Simulation summary

PBEsol on HSE06 geometries gives an Ir dopant on a Zr site in monoclinic O2Zr (charge -2, spin 1/2, about C1 symmetry, nucleus: Zr with 7 O at 2.03 to 2.29 Å, 3.81 Å from the atom with the most spin) (remark: this charge is never the stable one) a Voronoi atomic spin population ρ of 0.009 electrons.
r²SCAN+rVV10 gives AlMe2(OiPr) adsorbed on chlorinated monoclinic HfO2(-111), with 2.3 terminal Cl and 6.9 bridging Cl per nm² (coverage 0.76 per nm², intact) an E_def,surf of 0.15 eV, an adsorbate preparation energy of 0.45 eV, a ΔE_int of the deformed adsorbate and slab of -1.45 eV and a dispersion component of the adsorption energy from the nonlocal correlation functional of -0.49 eV.
RPBE//r²SCAN+rVV10 predicts that the reaction H2(g) + Cl* → H* + HCl(g) (exchange with a surface group; the molecule's H atom bonds to the surface group's Cl atom, and the rest of the molecule stays on the surface) at a surface Al atom on otherwise bare AlN(11-20) surface (with H bound to one N next to the site, in a cell of 1.07 nm²) (remark: not checked against measurements; no saddle was found) has an activation energy from the adsorbed state of 1.60 eV.
RPBE on rescaled r²SCAN geometries predicts that (100) cleavage through a layer of substitutional As on Mo sites in cubic Mo [#229] (Γ_As = 2.52 nm⁻² (1 per 4 primitive 2D cells), cell charge q = 0, cleaved between atomic planes spaced by 1.58 Å) (remark: the same calculation in r2SCAN missed its lab check; may be of another magnetic state) has a change in relaxed ideal work of fracture per As atom (energy at the new surface minus that in the bulk, negative if embrittling) of -2.37 eV and a relative shift of the relaxed separation work from the pure-crystal value of -15.8 %.
rev-vdW-DF2 predicts that the loss of one H atom from adsorbed H2O2 to the Rh(111) surface, leaving OOH* and H*, at a chlorine precoverage of 6.0 atoms per nm² (A = 1.01 nm²) (remark: not checked against measurements; an adsorbed state may be short-lived) has a reaction energy relative to isolated adsorbed species, without coadsorbate interactions of 0.36 eV.
r2SCAN predicts that an O atom (bonded to 3 Ga; 3.27 Å from the defect) at an O vacancy holding one H (charge +1; as H on metal; the missing O was bonded to 3 Ga; nearest metals Ga at 1.6 Å, Ga at 1.9 Å, Ga at 3.0 Å, Ga at 3.2 Å and Ga at 3.6 Å) in a-GaZnO (Ga:Zn = 5:1) (remark: not checked against measurements; a learned potential made the glass; includes a lasting rearrangement of the glass; without the cell's charged background, about 0.2 eV higher per unit of positive charge; with the core hole its sign may differ) has an O 1s BE shift (initial state only) vs. mean O BE of the defect-free film of 0.51 eV and an O 1s binding energy shift without final-state effects, relative to the same atom in the absence of the defect of 0.15 eV.
r²SCAN + T-matrix gives a Be dopant on a Si site in 3C-CSi (charge state -1, 1 unpaired electron) (remark: not checked against measurements; the defect's scattering is probably a little low; a charged defect's resonance can depend on the cell's size; leaves out scattering by the defect's spin or reorientation) a lowest-lying phonon scattering resonance frequency, phase-shift derived, sharp or broad of 12 THz.
HSE06 ΔSCF predicts that a Si atom (bonded to 3 Si at 2.35 to 2.43 Å; 2.0 Å from the defect's centre; 6.6 Å into the Si0.75Ge0.25 from the interface) at a Ge vacancy (charge -1; spin moment 1 μB; 7.7 Å into the Si0.75Ge0.25 from the interface) in a stack of SiO2 on Si0.75Ge0.25(001) strained to Si (remark: atoms' shifts narrowly missed their lab check; one small model of the interface; the alloy is an ordered stand-in; the mean of any spin-split line; the frozen core made Si's shifts 12% too large in test molecules) has a ΔEB(Si 2p) relative to the same atom in the defect-free system of -0.60 eV.